Simulation summary

Compound; System; Method; Remark; Transition-state energy referenced to the vapour-phase reactant [eV]
the reaction AlH3(N(CH3)3)* → AlH3* + N(CH3)3* on Mo(110) precovered with 2.9 (CH3)3CN per nm²; 1.75 nm² cell; RPBE//rev-vdW-DF2; only an estimate, as no saddle converged; 0.18